DFT results

Q: What does r2SCAN+D3(BJ) give for TiPt3S3Te4Se in Cm?
A: The shortest S–neighbor distance in the first coordination shell is 2.357 angstrom and the maximum distance from S to its first-shell neighbors is 2.450 angstrom.

Q: What does r2SCAN+rVV10 give for OsS2Br12 in #12?
A: The shortest S–neighbor distance in the first coordination shell is 2.200 angstrom and the maximum distance from S to its first-shell neighbors is 2.279 angstrom.

Task: estimate the r2SCAN meta-GGA result for Ag2SiS3 in #14.
Answer: shortest S–neighbor distance in the first coordination shell 2.092 angstrom and maximum distance from S to its first-shell neighbors 2.178 angstrom

Task: estimate the HSE06+D3 result for C16H10HgN4S4 in C2.
Answer: shortest S–neighbor distance in the first coordination shell 1.631 angstrom and maximum distance from S to its first-shell neighbors 1.723 angstrom

Task: estimate the HSE06 hybrid DFT result for Li2PbSnS2Se2 in #3.
Answer: shortest S–neighbor distance in the first coordination shell 2.389 angstrom and maximum distance from S to its first-shell neighbors 2.472 angstrom

Q: What does HSE06+D3 give for C14H4S12 in #4?
A: The shortest S–neighbor distance in the first coordination shell is 1.730 angstrom and the maximum distance from S to its first-shell neighbors is 1.752 angstrom.